RPBE predicts that diffusion of the Cu self-interstitial along the (101)[010] symmetric tilt grain boundary in θ-CuAl2 (remark: not checked against measurements; a lower structure of the clean boundary exists) has a ΔE_seg (reference: same defect in bulk CuAl2, negative = segregation favored) of -0.74 eV.